Computed values

Q: What does r2SCAN give for interstitial Br in Al (space group Fm-3m) (most stable site, Br next to 4 Al)?
A: The shortest Br-Al distance is 2.33 Å and the distance of Br from the nearest ideal Al site is 1.72 Å.

Task: estimate the r2SCAN result for P on Ru's site in amorphous Ru37Ta37N26 (mean over sites) (remark: a learned potential made the glass).
Answer: Bader charge of P -0.82 e, Bader volume of P 15.8 Å³, magnetic moment of P 0 μB and distance from P to its nearest atom 2.40 Å

Task: estimate the r2SCAN on r2SCAN+rVV10 geometries result for a C atom (in CO; bonded to O, and to Al of the surface) of the adsorbed product of the step CCTBA → CO* + C11H10Co2O5* (CCTBA dissociates at its Co-C bond) on clean α-Al2O3(0001) surface (adsorbate coverage of 0.73 per nm²) (remark: the product may have lower forms; less sure, as electrons probably drifted into a level that the hole pulls down).
Answer: Bader charge of C (with the core hole, counting its charge) 0.56 e and adsorbate's gain of Bader electrons with the core hole (which overstates the charge transfer) 0.43

Task: estimate the r2SCAN+rVV10 result for the reaction Ge-Se + HCl → Ge-Cl + H-Se of one molecule with one Ge-Se bond in amorphous phase of GeSe (at one 2.48 Å bond picked for a low product, with the attacked Ge bonded to 2 Se and 2 Ge, and the leaving Se to 2 Ge at an angle of 86° to the bond, in the product) (remark: a learned potential made the glass; other bonds change too; the molecule splits at another bond first).
Answer: distance from the attacked Ge to the leaving Se 4.25 Å, distance from the attacked Ge to the molecule's Cl 2.20 Å, distance from the molecule's Cl to the transferred H 4.58 Å and distance from the leaving Se to the transferred H 1.48 Å

Q: What does RPBE//rev-vdW-DF2 give for the reaction Al(C2H5)2I* → Al(C2H5)I* + C2H5* on Al/Cu-terminated η2-CuAl(001) (axes b < c < a) (remark: this method puts whole depositions too far uphill)?
A: The reaction energy (each species adsorbed separately) is -0.29 eV.

Q: What does binary-encounter-Bethe (BEB) theory on G0W0 levels//ωB97X-D3(BJ) give for gaseous GaCl3(py) (name: trichloro(pyridine)gallium) (remark: not checked against measurements)?
A: The total electron-impact ionization cross section at 12 eV is 0.675 Å², the total electron-impact ionization cross section at 15 eV is 3.85 Å², the total electron-impact ionization cross section at 20 eV is 9.48 Å², the total electron-impact ionization cross section at 30 eV is 17.4 Å², the total electron-impact ionization cross section at 50 eV is 23.8 Å² and the total electron-impact ionization cross section at 70 eV is 25.2 Å².

Q: What does rev-vdW-DF2 give for CCHCHCCO(ads) → CCHCHC(ads) + CO(ads) on Pt(111)?
A: The C-C distance in the transition state (breaking bond) is 1.92 Å, the magnitude of the transition state's imaginary frequency (rigid slab) is 406 cm-1, the net Bader charge on the adsorbate in the transition state is -0.37 e and the zero-point correction to the forward barrier is -0.05 eV.

Task: estimate the DD-r2SCAN result for the N-N pair (N_{C}–N_{i}) in 4H-SiC (space group P6_3mc) (k-type C site, M = 1 μB (q = +1), M = 0 μB (q = 0), metastable structure at q = 0) (remark: it has rearranged away from the named sites).
Answer: mass-weighted displacement ΔQ between the charge states (+1/0) 2.55 amu^½ Å and largest displacement of an atom between the charge states (+1/0) 0.37 Å

Q: What does ωB97M-V/SMD//B3LYP-D4 give for the aqueous cleavage of the Si-N bond of Si(NH2)3-NH2 (a cluster model of silicon nitride) by OH⁻ (2 further explicit waters, etchant at 1 mol/L, associative path) (remark: this method missed its lab check; ωB97M-V's Si-N barriers are far below those from measured etch rates)?
A: The gas-phase electronic part of the Gibbs energy barrier at 25 °C is -39.6 kJ/mol, the continuum solvation part of the Gibbs energy barrier at 25 °C is 48.3 kJ/mol, the zero-point part of the Gibbs energy barrier at 25 °C is 11.0 kJ/mol, the thermal enthalpy part of the Gibbs energy barrier at 25 °C is -3.1 kJ/mol and the entropic (-TΔS) part of the Gibbs energy barrier at 25 °C is 54.7 kJ/mol.

Task: estimate the rev-vdW-DF2 result for the reaction Ru(hfac)2(CO)2* → Ru(CF3C(O)CC(CF3)O)(hfac)(CO)2* + H* on Ru(0001) precovered with 3.8 NH per nm² (1.59 nm² cell, hfac: hexafluoroacetylacetonate) (remark: this method missed its lab check on clean surfaces' barriers).
Answer: activation barrier from the adsorbed reactant 0.95 eV and energy of the transition state less that on the clean surface, both relative to the gas 0.26 eV

Task: estimate the r2SCAN+rVV10 result for a wurtzite AlN(0001) film sandwiched between two Pt(111) electrodes under short-circuit boundary conditions (8 cation planes thick, fcc Pt strained to fit the film, abrupt single-domain model, with 1/3 N added for each outermost cation at its top interface, polarized toward the top interface) (remark: not checked against measurements; an electrode reconstructed; an electrode reconstructed in the reference capacitor; includes any change in the interface's reconstruction).
Answer: energy change from the stoichiometric interface (relative to N2 at 0 K, uncorrected) 0.98 eV per N added

Task: estimate the r2SCAN molecular dynamics result for one impact of a neutral 50 eV Ar atom on Mo(110) with 0.5 ML O in threefold hollows, (2×1) (normal incidence, aimed 0.1 Å from the highest Mo atom, on a line passing 1.77 Å from O 1.1 Å above the top and 1.78 Å from O 1.1 Å above the top, slab at 0 K, depth measured below the host's highest atom, negative above it) (remark: one trajectory, not a mean).
Answer: kinetic energy of the projectile (at 27.6 fs) 10.61 eV, kinetic energy of the projectile (at 35.9 fs) 13.75 eV, kinetic energy of the projectile (at 43.8 fs) 14.21 eV, kinetic energy of the projectile (at 51.6 fs) 14.30 eV, kinetic energy of the projectile (at 67.3 fs) 14.32 eV and kinetic energy of the projectile (at 75.1 fs) 14.33 eV

Task: estimate the r2SCAN result for dissolved Sn in HfC (space group Fm-3m) (rich limits set by the pure elements or spontaneous vacancies, ignoring other compounds) (remark: not checked against measurements).
Answer: equilibrium activation energy of diffusion as an interstitial, from its most stable site (Hf-rich) 8.41 eV and equilibrium activation energy of diffusion as an interstitial, from its most stable site (C-rich) 9.85 eV

Task: estimate the r2SCAN+rVV10//rev-vdW-DF2 result for the reaction Si2H6* → SiH3SiH2* + H* on Si-terminated PtSi(011) (axes b < a < c) precovered with 4.4 PF3 per nm² (1.58 nm² cell) (remark: the same calculation in rev-vdW-DF2 missed its lab check on clean surfaces' barriers; the layer rearranges into a lower form than its reference; the layer has a lower arrangement that the search missed; the barrier may be too high, as the path starts above the reactants' lowest state; counts from the reactant's rearranged layer; the top may be too high, as its layer is in a higher form than the reactant's; the search may have missed a lower arrangement of the layer).
Answer: activation barrier from the adsorbed reactant 1.22 eV

Task: estimate the rev-vdW-DF2 result for the bond-breaking step that turns adsorbed SiCl2CH3 into adsorbed SiClCH3 plus chlorine adatom on Co/Si-terminated CoSi2(110) (remark: this method missed its lab check).
Answer: activation barrier from the adsorbed reactant 0.20 eV

Task: estimate the PBE0-D3(BJ)/SMD//B3LYP-D4 result for the aqueous cleavage of the Ta-O bond of TaO(OH)2-OTaO(OH)2 (a cluster model of Ta2O5) by OH⁻ (4 further explicit waters, etchant at 1 mol/L, hydrolysis) (remark: this method missed its lab check; the metal has fewer neighbors than in many solids, so may react far more easily than its film; the metal may hold too few waters; ωB97M-V's barriers on metals are below measured ones; forms with a further bridge, which can be much lower, were left out).
Answer: Gibbs energy barrier at 25 °C (largest rise from the reactants or any minimum reached first) 52.7 kJ/mol and log10 of the Eyring rate per bond in s⁻¹ (25 °C, 1 mol/L of etchant) 3.6